DFT results

formula & space group & system & theory & remark & result \\
\hline
Pt5Cd & Cmmm & - & PET-OMAD-S (machine-learned potential) & - & average volume per atom 15.5 A^3/atom \\
Pt3Al & Pm-3m & -2.4% biaxial strain in the (001) plane & WC & - & DOS within ~0.2 eV of E$_{F}$ 0.650 states/eV per atom; mean magnitude of the group velocity on the Fermi surface 3.909 10⁵ m/s \\
Zn$_{3}$AuRh$_{2}$ & Cmmm & - & HSE06 & - & calculated electronic band gap 0.00 eV \\
ZnGeO$_{3}$ & R$\bar{3}$c & - & PBEsol & - & average volume per atom 11.0 A^3/atom \\
ZnCa$_{2}$Ba & P4/mmm & - & r2SCAN & - & average volume per atom 37.5 A^3/atom \\
VK$_{2}$Cl$_{3}$F & Immm & - & r2SCAN & not the ground state & wavenumber of the lowest-lying optical phonon at the Brillouin zone centre (negative if imaginary) 62.24 1/cm \\
MoV$_{5}$Si$_{2}$ & P$\bar{4}$m2 & - & PBEsol & without LO-TO splitting & ω$_{max}$(Γ) 365 1/cm \\
Zn$_{6}$IrCa$_{2}$ & P$\bar{3}$m1 & - & LDA & doubtful & DOS within ~0.2 eV of E$_{F}$ 0.327 states/eV per atom \\